Computed values

When rhombohedral AgGeP (space group #160) (on the lattice of NaGeP) is calculated with r2SCAN, the near-Fermi-level density of states (DOS, window half-width ≈ 0.2 eV) is 0.226 states/eV per atom and the mean Fermi velocity ⟨v_F⟩ is 4.566 10⁵ m/s.
We ran rVV10 on monoclinic LuNbS4 (space group #15) (remark: doubtful: it includes the strain energy of another functional's geometry) and found that its E_form is -1.4 eV/atom.